Computed values

CrGe<sub>2</sub> in Pnma, #62 by r2SCAN -> elastic Debye temperature θ<sub>D</sub> 531.1 K